Calculated properties

HSE06 ΔSCF on r2SCAN+rVV10 geometries run on hydroxylated monoclinic HfO2(001), with 7.6 bridging OH per nm², F atom (bonded to C; F-C 1.34 Å; one of 3 alike) of intact adsorbed hexafluoroacetylacetone (enol), coverage 0.95 per nm² (remark: not checked against measurements; at best metastable, as a reacted form is lower) finished: ΔEB(F 1s) vs. F bonded to C in gas-phase Hhfac, mean of 3 alike atoms = -1.38 eV
HSE06 ΔSCF on r2SCAN geometries run on zircon-type ZrSiO₄, F at the O position paired with an O monovacancy, charge +1, atom: F with 1 Si at 1.78 Å and 2 Zr at 2.28 to 2.48 Å, part of the defect (remark: such values missed their lab check, which had only other elements) finished: F 1s core-level binding energy shift relative to substitutional F on the O site in charge state +1 = -1.15 eV
all-electron r2SCAN ΔSCF on r2SCAN+rVV10 geometries run on gaseous molybdenum hexafluoride (MoF6), F atom (bonded to Mo; one of 6 alike), isolated molecule (remark: its lab check passed, but lacked some of these elements) finished: chemical shift ΔEb of the fluorine 1s binding energy relative to fluorine bonded to hydrogen in HF vapour = -1.16 eV
PBEsol ΔSCF on r2SCAN+rVV10 geometries run on structurally distorted (100)-oriented cubic TaN with a bare surface, F atom (bonded to C; one of 2 alike) of intact adsorbed CHF3, coverage 0.65 per nm² (remark: not checked against measurements; the thin slab distorts; the surface is metastable, as it has a lower form; the slab is probably too thin, so it may be 0.4 eV off; the hole is probably overscreened in this small cell) finished: F 1s BE shift (after adding the work function of the surface without adsorbates, reference: F attached to C in CHF₃ vapor) = -1.35 eV
HSE06 ΔSCF on r2SCAN+rVV10 geometries run on low-cristobalite SiO₂(101) with surface Si–CH₃ species at an areal density of 4.9 nm⁻², F atom (bonded to Si of the surface) of reacted ClF3 (split into ClF (with no bond to the surface), CH3F (with CH3 from the slab, with no bond to the surface) and F (on Si)), coverage 0.61 per nm² (remark: not checked against measurements; other products may be lower) finished: F 1s chemical shift referenced to gas-phase ClF₃, mean of 3 F bonded to Cl = -1.36 eV
PBEsol ΔSCF on r2SCAN+rVV10 geometries run on bare C54-TiSi2(001), F atom (bonded to Ti of the surface) of reacted CF (split into C (on Si and Ti) and F (on Ti)), coverage 0.64 per nm² (remark: not checked against measurements; the thin slab distorts; the surface is metastable, as it has a lower form; other products may be lower) finished: F 1s BE shift (after adding the work function of the surface without adsorbates, reference: F attached to H in HF vapor) = -6.66 eV
HSE06 ΔSCF on r2SCAN+rVV10 geometries run on OH-terminated β-Ga₂O₃(010) with 5.8 terminal and 5.8 bridging hydroxyls per nm², F atom (in F6Mo; bonded to Mo; one of 4 alike) of reacted MoF6 (split into F5MoO (with O from the slab, on Ga) and F (on Ga)), coverage 0.73 per nm² (remark: not checked against measurements; other products may be lower) finished: chemical shift ΔEb of the fluorine 1s binding energy relative to fluorine bonded to molybdenum in MoF₆ vapour = -3.44 eV
HSE06 ΔSCF on r2SCAN+rVV10 geometries run on bare β-Si3N4(0001), F atom (in BF2; bonded to B) of reacted BF3 (split into BF2 (on N and Si) and F (on Si)), coverage 0.67 per nm² (remark: not checked against measurements; the surface is metastable, as it has a lower form; other products may be lower) finished: chemical shift ΔEb of the fluorine 1s binding energy relative to fluorine bonded to boron in BF₃ vapour = -1.07 eV
HSE06 ΔSCF on r2SCAN+rVV10 geometries run on bare wurtzite ZnO(10-10), F atom (bonded to Mo, and to Zn of the surface; one of 3 alike) of intact adsorbed MoF6, coverage 0.75 per nm² (remark: not checked against measurements; at best metastable, as a reacted form is lower; a bond of the surface opens) finished: chemical shift ΔEb of the fluorine 1s binding energy relative to fluorine bonded to molybdenum in MoF₆ vapour = -3.35 eV
CCSD(T) with a fixed core hole on r2SCAN+rVV10 geometries run on gaseous phosphorus pentafluoride (PF5), F atom (bonded to P; F-P 1.58 Å; one of 2 alike), isolated molecule finished: chemical shift ΔEb of the fluorine 1s binding energy relative to fluorine bonded to hydrogen in HF vapour = -0.08 eV
PBEsol ΔSCF on r2SCAN+rVV10 geometries run on Si₀.₅Ge₀.₅(100)-p(2×2) (clean, asymmetric-dimer model), F atom (bonded to Ge of the surface) of reacted SF6 (split into F3S (on Ge), F (on Ge) and 2 × F (on Si)), coverage 0.82 per nm² (remark: not checked against measurements; one random arrangement of the alloy; other products may be lower) finished: chemical shift ΔEb of the fluorine 1s binding energy relative to fluorine bonded to sulfur in SF₆ vapour = -5.90 eV
HSE06 ΔSCF on r2SCAN+rVV10 geometries run on MgO(100) (clean surface), F atom (bonded to C, and to Mg of the surface) of intact adsorbed hexafluoroacetylacetone (enol), coverage 0.71 per nm² (remark: not checked against measurements; at best metastable, as a reacted form is lower; a bond of the surface opens) finished: F 1s core-electron binding energy (CEBE) shift referenced to an isolated Hhfac molecule (F attached to C, 1.32 Å from the adjacent heavy atom) = -1.65 eV
PBEsol ΔSCF on r2SCAN geometries run on cubic Y2O3 in Ia-3, Ca on Y's site next to F on O's site, charge 0, on the Y site with 6 O at 2.28 Å, atom: F with 3 Y at 2.33 to 2.46 Å, 1 Ca at 2.43 Å and 4 O at 2.86 to 2.99 Å, part of the defect (remark: such values missed their lab check, which had only other elements) finished: F 1s core-level binding energy shift relative to substitutional F on the O site in charge state +1 = -0.44 eV
RPBE ΔSCF on r2SCAN+rVV10 geometries run on bare Rh(111), F atom (in F5W; bonded to W; F-W 1.89 Å) of the adsorbed product of the step WF6 → WF5* + F*, coverage 1.01 per nm² (remark: not checked against measurements; the product may have lower forms; a charge-transfer final state, so the main line may lie higher) finished: F 1s BE shift (after adding the work function of the surface without adsorbates, reference: F attached to W in WF₆ vapor) = -4.83 eV
PBEsol ΔSCF on r2SCAN+rVV10 geometries run on TiN(100) (clean surface), F atom (bonded to Ti, and to Ti of the surface; one of 4 alike) of intact adsorbed TiF4, coverage 0.86 per nm² (remark: not checked against measurements) finished: F 1s BE shift (after adding the work function of the surface without adsorbates, reference: F attached to Ti in TiF₄ vapor) = -4.71 eV
PBEsol ΔSCF on r2SCAN+rVV10 geometries run on bare Ru(0001), F atom (bonded to 3 Ru of the surface; one of 3 alike) of reacted ClF3 (split into Cl (on Ru) and 3 × F (on Ru)), coverage 0.99 per nm² (remark: not checked against measurements; other products may be lower) finished: ΔEB(F 1s) + Φ(adsorbate-free surface), relative to the average over 3 F bonded to Cl in gaseous ClF₃ = -4.66 eV
PBEsol ΔSCF on r2SCAN geometries run on fluorite calcium difluoride, Y at the Ca position paired with a F self-interstitial, charge 0, atom: F with 3 Ca at 2.26 to 2.41 Å, 1 Y at 2.28 Å and 1 F at 2.41 Å, 2.3 Å from the defect (remark: such values missed their lab check, which had only other elements) finished: ΔBE(F 1s) vs. defect-free bulk = 0.35 eV
r2SCAN ΔSCF on r2SCAN+rVV10 geometries run on amorphous InGaZnO₄ surface with OH at an areal density of 6.9 nm⁻², F atom (bonded to C; one of 6 alike) of intact adsorbed hexafluoroacetylacetone (enol), coverage 0.86 per nm² (remark: not checked against measurements; one small patch, and a learned potential made the glass; the surface is metastable, as it has a lower form; at best metastable, as a reacted form is lower; a bond of the surface opens) finished: ΔEB(F 1s) vs. F bonded to C in gas-phase Hhfac, mean of 6 alike atoms = -1.35 eV, initial-state part of the F 1s shift (relative to F bonded to C in gaseous Hhfac, a mean over 6 such atoms) = -0.54 eV, final-state (screening) part of the F 1s shift (relative to F bonded to C in gaseous Hhfac, a mean over 6 such atoms) = -0.81 eV
r2SCAN ΔSCF on r2SCAN+rVV10 geometries run on hydroxylated monoclinic ZrO2(-111), with 4.5 bridging OH per nm², F atom (bonded to Hf, and to Zr of the surface; one of 2 alike) of intact adsorbed HfF4, coverage 0.75 per nm² (remark: not checked against measurements; a bond of the surface opens) finished: chemical shift ΔEb of the fluorine 1s binding energy relative to fluorine bonded to hafnium in HfF₄ vapour = -2.42 eV, initial-state contribution to the F 1s core-level shift relative to F bonded to Hf in gas-phase HfF₄ = -0.80 eV, screening contribution to the F 1s binding energy shift with respect to F bound to Hf in gaseous HfF₄ = -1.62 eV
HSE06 ΔSCF on r2SCAN+rVV10 geometries run on clean (111) facet of bixbyite-structured In₂O₃, F atom (bonded to 3 In of the surface) of reacted WF6 (split into F5W (on In and O) and F (on In)), coverage 0.56 per nm² (remark: not checked against measurements; other products may be lower) finished: chemical shift ΔEb of the fluorine 1s binding energy relative to fluorine bonded to tungsten in WF₆ vapour = -3.94 eV
r2SCAN ΔSCF on r2SCAN+rVV10 geometries run on (3NH₂ + NH₃)/AlN(0001) with one adsorbate on each top-layer Al, F atom (in C5HF6O2, which has no bond to the surface; bonded to C; one of 6 alike) of reacted hexafluoroacetylacetone (enol) (split into C5HF6O2 (with no bond to the surface) and H (on N)), coverage 1.00 per nm² (remark: not checked against measurements; the slab has an unscreened polarization field; other products may be lower) finished: ΔEB(F 1s) vs. F bonded to C in gas-phase Hhfac, mean of 6 alike atoms = -2.63 eV, initial-state part of the F 1s shift (relative to F bonded to C in gaseous Hhfac, a mean over 6 such atoms) = -1.78 eV, final-state (screening) part of the F 1s shift (relative to F bonded to C in gaseous Hhfac, a mean over 6 such atoms) = -0.85 eV
RPBE ΔSCF on r2SCAN+rVV10 geometries run on RuAl(110) (clean surface), F atom (in C4F3; bonded to C; F-C 1.31 Å; one of 2 alike) of reacted hexafluorobutadiene (split into 3 × F (on Al and Ru) and C4F3 (on Al and Ru)), coverage 1.00 per nm² (remark: not checked against measurements; other products may be lower) finished: ΔEB(F 1s) + Φ(adsorbate-free surface), relative to gaseous C₄F₆ F bonded to C at 1.31 Å = -2.53 eV
PBEsol ΔSCF on r2SCAN+rVV10 geometries run on InAs(110) (clean surface), F atom (in F5W; bonded to W; F-W 1.90 Å; one of 4 alike) of the adsorbed product of the step WF6 → WF5* + F*, coverage 0.64 per nm² (remark: not checked against measurements; the product may have lower forms; less sure, as electrons probably drifted into a level that the hole pulls down) finished: chemical shift ΔEb of the fluorine 1s binding energy relative to fluorine bonded to tungsten in WF₆ vapour = -3.45 eV